DFT results

[DD-PBE0 on HSE06 geometries] InP, Si_P center, charge 0, spin 1/2, about Cs symmetry, nucleus: Si with 4 In at 2.55 to 2.65 Å, part of the defect and with the most spin (remark: sensitive to the k-mesh; the isotropic part lacks core polarization): isotropic ²⁹Si hyperfine parameter A_iso = -3.96 MHz, ²⁹Si anisotropic hyperfine parameter b (with A∥ = a + 2b) = -26.3 MHz